Task: estimate the rev-vdW-DF2 result for Ru(cyclo-CCHCHCHCH)(C2H5)(CO)2 adsorbed on the Ru(10-11) surface (remark: a ligand is bound by another atom than usual; an adsorbate's ring lies on the surface, and has nearly left its metal; some starts fell apart, so it may be short-lived).
Answer: max. Ru-C bond length (adsorbate) 2.39 angstrom, ruthenium–hydrogen bond length in the adsorbate 1.91 angstrom and carbon–hydrogen bond length in the adsorbate 1.18 angstrom